Calculated properties

1. Si5Ge3 [P-43m], -1% biaxial strain in the (110) plane: B3LYP calculated minimum vertical band gap 1.581 eV
2. InGa2AlAs4 [P-4m2]: GW (G₀W₀@PBE) calculated minimum vertical band gap 1.128 eV
3. ordered In$_{0.5}$Ga$_{0.5}$As [Aem2, #39], -1.5% strain applied along the [001] axis: PBE0 calculated minimum vertical band gap 1.444 eV; vs measured: unstrained In0.5Ga0.5As (alloy, F-43m): band gap = 0.75 eV
4. CdP2O6 [C2/c]: r2SCAN calculated minimum vertical band gap 4.588 eV
5. Bi$_5$SbTe$_9$, isolated sheet, -0.5% in-plane biaxial strain: LDA calculated minimum vertical band gap 1.133 eV
6. In2Ga2PAs3 [Pm]: PBEsol (remark: doubtful: the gap is so narrow that the bands may be crossed or inverted) calculated minimum vertical band gap 0.056 eV
7. HfZrS4 [P2/m], -2% biaxial strain in the (100) plane: r2SCAN+rVV10 calculated minimum vertical band gap 1.151 eV
8. W3MoSe4Te4 [Pmm2], +3% biaxial strain in the (010) plane: PBE0@PBE calculated minimum vertical band gap 1.857 eV